We ran r²SCAN0 on ordered Si₀.₅Ge₀.₅ in P3m1, #156 ((0001)-plane biaxial strain: +0.75%) and found that its theoretical band-gap energy is 1.89 eV. Experiment gives Si0.5Ge0.5 (alloy, amorphous) an optical gap of 1.43 eV (film, hydrogenated a-Si,Ge:H, about 50 at.% Ge, magnetron sputtered, Tauc plot). When CsScMo2O8 in P-3m1 is calculated with HSEsol, the theoretical band-gap energy is 5.08 eV.